Calculated properties

Calculations on the (1 1 1) face of AlMnRh2 (Fm-3m, No. 225) (terminated by half a layer of Mn, with Rh beneath) with r2SCAN meta-GGA yield a surface energy of 2.45 J/m². Calculations on a Cr substitutional on Cu in BCuSe2 (Pna21, No. 33) (under the most favorable growth conditions for the defect) with r2SCAN with HSE06 band edges (remark: further charges may be stable) yield a formation energy with Fermi level at valence band top (charge +2) of 2.33 eV, a formation energy with Fermi level at valence band top (charge +1) of 1.68 eV and a formation energy with Fermi level at valence band top (charge 0) of 2.35 eV. Calculations on an O vacancy defect in O3SiSr (Pm-3m, No. 221) (under the most favorable growth conditions for the defect) with r2SCAN with HSE06 band edges (remark: further charges may be stable) yield a formation energy with Fermi level in mid gap of -0.44 eV. Calculations on Y on Hf's site next to interstitial Li in monoclinic HfO2 (P21/c) with PBE0 (remark: some electrons of Y_Hf–Li_i(-2) may be the host's own; some electrons of Li_i(-1) may be the host's own) yield a binding energy (positive if they attract) (Y_Hf(-1) + Li_i(-1) → Y_Hf–Li_i(-2)) of -0.07 eV. With r2SCAN meta-GGA, we obtain for the (1 1 1) face of Heusler AlMnNi2 (Mn-terminated, with Ni beneath and, on the other side, Ni-terminated, with Al beneath) a mean surface energy of 2.17 J/m² and a mean tensile surface stress averaged over directions of 2.1 N/m. With r2SCAN+U, we obtain for the (010) surface of CoNb2(P2O7)3 (P21/c) (ending in O over O, half a plane of O and O, from the bulk band edges) an ionization potential of 8.49 eV. Calculations on ordered Mg0.5Zn0.5Se (Cm, No. 8) with r2SCAN+rVV10 yield a computed band gap of 2.50 eV. Calculations on the (10-11) face of AlCuLaNi (R3m, No. 160) (Cu-terminated, with La beneath) with r2SCAN meta-GGA yield a work function of 3.62 eV. Calculations on N on O's site in Mg3TeO6 (R3) (site 9b at 0.04 0.7 0.77, in the growth that favours it most) with r2SCAN with HSE06 band edges yield a formation energy with Fermi level in mid gap of 4.14 eV. Calculations on the (0 0 1) face of chalcopyrite P2SiZn (terminated by half a layer of P, with ZnSi beneath) with r2SCAN meta-GGA yield a computed gap at face of 0.79 eV. With r2SCAN+rVV10 with HSE06 band edges, we obtain for a S antisite on the Cd site in CdS (P63mc, No. 186) (2b site (1/3, 2/3, 0.25)) a unpaired electrons (charge +2) of 0.00, a unpaired electrons (charge +1) of 1, a unpaired electrons (charge 0) of 0.00, a unpaired electrons (charge -1) of 1 and a unpaired electrons (charge -2) of 0.00. Calculations on an As substitutional on P in Ge3Na2P3 (C2/m, No. 12) (4i, frac. coords. 0.25 0 0.8, growth conditions minimizing the defect's E_form) with r2SCAN with HSE06 band edges (remark: Its formation energy is below zero at every Fermi level, so either the crystal takes up this defect in bulk, or a competing phase that would limit it isn't listed) yield a formation energy with Fermi level at valence band top (charge +1) of 0.30 eV and a formation energy with Fermi level at valence band top (charge 0) of -0.18 eV. With r2SCAN meta-GGA, we obtain for a statistically disordered mixed crystal of Sr4Ir0.5Pd0.5O6 (R-3c, No. 167) a volume of 14.8 Å³ per atom. With HSE06 hybrid DFT, we obtain for a P–Be defect pair (P_In–Be_In) in cubic InP (F-43m, No. 216) a binding energy (positive if they attract) (Fermi level at the valence band's top) of 0.49 eV, a binding energy (positive if they attract) (Fermi level at mid-gap) of 0.49 eV, a binding energy (positive if they attract) (Fermi level at the conduction band's bottom) of 0.17 eV and a binding energy (positive if they attract) (between neutral defects) of 1.43 eV. With PBE0, we obtain for a Zn–W defect pair (Zn_Ga–W_In) in GaInO4Zn (P2/m, No. 10) (ordered alloy phase) a binding energy (positive if they attract) (W_In(+2) + Zn_Ga(-1) → W_In–Zn_Ga(+1)) of 0.63 eV and a binding energy (positive if they attract) (W_In(+1) + Zn_Ga(-1) → W_In–Zn_Ga(0)) of 0.32 eV. Calculations on a Cl substitutional on O in AgAlO2 (P63/mmc, No. 194) (chemical potential limit: equilibrium with host decomposition phases) with r2SCAN with HSE06 band edges (remark: further charges may be stable) yield a formation energy with Fermi level in mid gap of 3.72 eV.